HSE06 on r²SCAN geometries run on amorphous indium zinc oxide with an atomic In:Zn ratio of 1:3, In atom (bonded to 5 O; 3.80 Å from the defect) at an O vacancy (charge +2; the missing O was bonded to 4 Zn; nearest metals Zn at 2.4 Å, Zn at 2.5 Å, Zn at 2.5 Å, Zn at 2.6 Å and Zn at 2.8 Å) (remark: such values missed their lab check, which had only other elements; a learned potential made the glass) finished: QCC C_Q for In-115 = 172 MHz